First-principles data

When TiWCo4 in F-43m (+2.25% biaxial strain in the (111) plane) is calculated with DFT (r2SCAN) (remark: doubtful), the strain energy per atom is 15.94 meV per atom and the average of the two in-plane principal stresses (tension taken as positive) is 8.520 GPa.
We ran DFT (r2SCAN) on NbTaP₂ in #156 and found that its atomic volume is 19.7 Å³/atom.